DFT results

formula & system & theory & remark & initial-state O 1s binding-energy shift (relative to its element's mean in the defect-free film) [eV] & initial-state O 1s binding-energy shift (relative to the same atom without the defect) [eV] \\
\hline
amorphous InGaZnO$_{4}$ & O atom (bonded to 2 In and 1 Zn; to 2 In, 1 Ga and 1 Zn without the defect; 1.92 Å from the defect) at interstitial H (charge +1; as a hydroxyl; nearest metals Ga at 2.3 Å, Zn at 2.4 Å, Zn at 2.6 Å, In at 2.8 Å and In at 2.8 Å) & r2SCAN & not checked against measurements; a learned potential made the glass; includes a lasting rearrangement of the glass; without the cell's charged background, about 0.2 eV higher per unit of positive charge; with the core hole its sign may differ & -0.39 & -1.08 \\